self-diffusion of Ru along the hcp-Ru (11-24)/[1-100] symmetric tilt GB
functional: DFT (PBEsol)
remark: the same calculation in r2SCAN missed its lab check
energy required to form a Ru vacancy: 1.61 eV
E_f(Ru_i): 1.41 eV

Ru self-diffusion along the coincidence interface of Ru(0001) with Ti(0001), 16:13 surface cells in registry, relative rotation 13.9°, titanium strained by 2.2% and 2.2%
functional: r2SCAN meta-GGA
remark: this method missed its lab check; an idealized interface; metastable, as the host can rebuild around the defect
energy required to form a Ru vacancy: 2.04 eV
E_f(Ru_i): 0.27 eV